Simulation summary

crystal & symmetry & theory & enthalpy of formation [eV per atom] \\
\hline
rhombohedral V3Fe2Ga2 & R-3m & r²SCAN & -0.16 \\
monoclinic K2Ti(O2)F4·H2O & P21/c & r²SCAN & -2.46 \\
monoclinic C2H8MnN10 & P21 & r²SCAN+rVV10 & 0.02 \\
monoclinic AcSbBr6 & C2/m & r²SCAN+rVV10 & -1.40 \\
orthorhombic ZrNbMo14 & Cmmm & r²SCAN & -0.02 \\
orthorhombic Cs2NaInP2 & Ibam & r²SCAN+rVV10 & -0.62 \\
hexagonal Ti6CoSb2 & P-62m & r²SCAN & -0.46 \\
monoclinic MgMn2O4 (magnesium manganese(III) oxide) & Cc & r²SCAN+U & -2.32 \\
tetragonal BaPt2Bi2 & I4/mmm & r²SCAN+rVV10 & -0.62 \\
hexagonal BaScZn4 & P6/mmm & r²SCAN & -0.35 \\
InVBr3 & Pnma & r²SCAN+U+rVV10 & -1.01 \\
cubic Li5InCl8 & F-43m & r²SCAN & -1.83 \\
rhombohedral SrU(BO3)2 & R-3 & r²SCAN+U & -3.17 \\
tetragonal CrRh3Ir12 & P4/mmm & r²SCAN & -0.07 \\
monoclinic Sr2Ag & C2/m & r²SCAN & -0.19 \\
monoclinic Ba2TeO5 & C2 & r²SCAN & -2.20 \\
tetragonal MnPt9Al2 & P4/mmm & r²SCAN & -0.65 \\
Sc6CO2N3 & C2/m & r²SCAN & -2.40 \\
Sr2Ir4Ga3Ge & P-4m2 & r²SCAN & -0.62 \\
triclinic C8H21O4PS & P-1 & r²SCAN+rVV10 & -0.43 \\
monoclinic RbK2InI4 & P2/m & r²SCAN+rVV10 & -1.38 \\
trigonal TlGd(SeO4)2 & P-3m1 & r²SCAN & -1.45 \\
cubic CaIn7 & Fm-3m & r²SCAN & -0.19 \\
tetragonal Sc2TiRh3 & P4/mmm & r²SCAN & -0.97 \\
SmCoAsO & P4/nmm & r²SCAN & -1.95 \\
tetragonal Ba2MnUTe6 & I4/m & r²SCAN+rVV10 & -1.19 \\
rhombohedral Cu2OsCl6 & R-3 & r²SCAN+rVV10 & -0.68 \\
cubic Tb4Sb3 & I-43d & r²SCAN+rVV10 & -1.22 \\
monoclinic Sr3Ca2Au2 & C2/m & r²SCAN & -0.51 \\
RbP3O8 & P-3 & r²SCAN & -2.25 \\
ZrTiFe2 & P4/mmm & r²SCAN & -0.07 \\
orthorhombic Zr2CoIr & Amm2 & r²SCAN & -0.56 \\